First-principles data

1. α-cristobalite SiO2(101) with 4.9 single silanols per nm², band of the O-H stretch of OH bonded to Si (2 modes per cell) at the reacting site before the step O-H* + InMe3 → O-InMe2* + CH4, 1.6 nm² cell: rev-vdW-DF2 (remark: such values missed their lab check in r2SCAN+rVV10) harmonic freq. (intensity-weighted avg.) 3622 1/cm
2. monoclinic hafnia, (C_O–Hᵢ) defect complex, charge -1, at a 4-fold site of O, C1 symmetry, local vibrational mode: the 2nd highest of 2, a bend or wag of H across its bond to C: PBEsol at r²SCAN's lattice ν_harm 1050 1/cm
3. diamond cubic Si [Fd-3m], interstitial Li next to interstitial O, charge +1, Cs symmetry, local vibrational mode: the 2nd highest of 4: PBEsol at r²SCAN's lattice harmonic mode frequency ω (64-site supercell, Brillouin zone sampled at one point) 578 1/cm
4. wurtzite GaN [P63mc], Fe on Ga's site next to Si on Ga's site, charge +1, C1 symmetry, local vibrational mode: the highest of 7, mainly a stretch of N-Si: PBEsol at r²SCAN's lattice (remark: may lie within the host's longitudinal optical band) ν_harm 761 1/cm